Computed values

Calculations on marcasite-type OsP2 (Pnnm) with r2SCAN+rVV10 yield a net magnetization of 0.0 μB/atom.
Calculations on Ru3Au5 (P4/mmm) with r²SCAN yield a heat of formation of 0.3 eV per atom.
With r²SCAN, we obtain for Ba4Mn6BiSbAs6 (P4mm, no. 99) a largest atomic magnetic moment of 3.96 μ_B, a saturation magnetisation μ_0M_s of 0.00 T, a magnitude of the spin polarization at the Fermi level of 0.00 % and an energy gain of the FM state over the most stable alternative spin configuration of -408 meV per magnetic atom.
With r2SCAN+rVV10, we obtain for SrBiVO5 (P1, no. 1) a net magnetization of 0.0 μB/atom.
With r²SCAN, we obtain for Ni3AlSn (P-3m1, no. 164) a crystal density of 7.89 g/cc, a formation energy ΔE_cp relative to the most competing phases of 29 meV per atom, a cohesion energy of 4.53 eV per atom and a total DOS at the Fermi energy of 0.49 per eV per atom.
Calculations on Ru2VO5 (Cmcm) with r2SCAN+U yield a heat of formation of -1.4 eV per atom.
With r2SCAN+rVV10, we obtain for BiAl3O6 (Cmc21) a heat of formation of -2.8 eV per atom.
Calculations on Mg2Al4ZrSiN8 (Pm, no. 6) with r²SCAN yield a net magnetization of 0.0 μB/atom.
With r2SCAN+rVV10, we obtain for TaO2 (Immm) a heat of formation of -2.9 eV per atom.
With HSE06, we obtain for LiCu2BP2O8(OH)2 (C2/c, no. 15) a calculated E_g^dir of 4.27 eV.
Calculations on PtSbPS4 (P21/m, no. 11) with r2SCAN+rVV10 yield a net magnetization of 0.0 μB/atom.
Calculations on the (100) facet of B20 cobalt monosilicide (P213, no. 198) (spin polarization neglected) with PBEsol yield a work function of 4.6 eV. In experiments on CoSi (P213), the work function is 4.87 eV (polycrystal).
With r2SCAN+rVV10, we obtain for Ca38Mn7Bi15N15 (P4/mmm, no. 123) a largest atomic magnetic moment of 3.65 μ_B, a saturation magnetisation μ_0M_s of 0.00 T and an energy gain of the FM state over the most stable alternative spin configuration of -157 meV per magnetic atom.
Calculations on Y2Fe (Pnma, no. 62) with r²SCAN yield a calculated band gap of 0.0 eV.
With r²SCAN, we obtain for AlIrO3 (Pc) (remark: the magnetic order is undecided) a largest atomic magnetic moment of 0.10 μ_B, a saturation magnetisation μ_0M_s of 0.02 T, a magnitude of the spin polarization at the Fermi level of 1 % and an energy gain of the FM state over the most stable alternative spin configuration of 0.0 meV per magnetic atom.
With r2SCAN+U, we obtain for Ba2Mn2Fe7GaO16 (Pc) a largest atomic magnetic moment of 4.10 μ_B, a saturation magnetisation μ_0M_s of 0.00 T and an energy gain of the FM state over the most stable alternative spin configuration of -308 meV per magnetic atom.